* a Ga dangling bond (backed by three N) with added H near the interface of Al2SiO5 on GaN(0001), 0.8 Å into the GaN from interface 1, the Ga face, (0001), of GaN against Al2SiO5: r²SCAN (remark: one site in one model; a lower structure may be missing; not checked against measurements) binding energy (positive if bound) relative to interstitial H 5.1 Å into the GaN (Fermi level at mid-gap of GaN) 0.89 eV, binding energy (positive if bound) relative to interstitial H 5.1 Å into the GaN (Fermi level at the CBM of GaN) 2.74 eV